Computed values

At the rVV10 level, TiWMoSe₆ (P3m1) shows a c44 of 12.06 GPa and a Poisson's ratio (Hill) of 0.262.
At the PET-OMat-S (machine-learned potential) level, Li3NbO4 (I4/mmm) shows a c44 of 90.97 GPa, a Poisson's ratio (Hill) of 0.170, a polycrystalline longitudinal elastic wave velocity v_l of 7.855 km s⁻¹, a transverse elastic wave velocity in the polycrystal of 4.954 km s⁻¹ and a Θ_D (elastic) of 773.2 K.
According to MACE-MPA-0+D3(BJ) (machine-learned potential), YAlB₂O₆ (R-3) has a c44 of 64.06 GPa, a Poisson's ratio (Hill) of 0.298, a polycrystalline longitudinal elastic wave velocity v_l of 8.438 km s⁻¹, a transverse elastic wave velocity in the polycrystal of 4.529 km s⁻¹ and a Θ_D (elastic) of 703.7 K.
According to vdW-DF3-opt1, Sc₂RuCu (Fm-3m) has a c44 of 59.95 GPa, a Poisson's ratio (Hill) of 0.332, a polycrystalline longitudinal elastic wave velocity v_l of 5.462 km s⁻¹, a transverse elastic wave velocity in the polycrystal of 2.742 km s⁻¹ and a Θ_D (elastic) of 362.3 K.
At the SevenNet-0 (machine-learned potential) level, V₂FeIr₉ (P4/mmm) (remark: not the ground state) shows a c44 of 118.3 GPa, a Poisson's ratio (Hill) of 0.364, a polycrystalline longitudinal elastic wave velocity v_l of 4.791 km s⁻¹, a transverse elastic wave velocity in the polycrystal of 2.214 km s⁻¹ and a Θ_D (elastic) of 308.1 K.
According to MACE-MPA-0 (machine-learned potential), Li₂HgSiSe₄ (I-42m) has a c44 of 17.65 GPa, a Poisson's ratio (Hill) of 0.293, a polycrystalline longitudinal elastic wave velocity v_l of 3.300 km s⁻¹, a transverse elastic wave velocity in the polycrystal of 1.785 km s⁻¹ and a Θ_D (elastic) of 203.6 K.
According to MEAM (force field), MnFeCo₃Ni₃ (P4mm) has a c44 of 93.01 GPa, a Poisson's ratio (Hill) of 0.317, a polycrystalline longitudinal elastic wave velocity v_l of 5.871 km s⁻¹, a transverse elastic wave velocity in the polycrystal of 3.040 km s⁻¹ and a Θ_D (elastic) of 452.4 K.
According to MEAM (force field), Cr6CoNi (P-6m2) has a c44 of 26.12 GPa, a Poisson's ratio (Hill) of 0.405, a polycrystalline longitudinal elastic wave velocity v_l of 5.623 km s⁻¹, a transverse elastic wave velocity in the polycrystal of 2.244 km s⁻¹ and a Θ_D (elastic) of 332.5 K.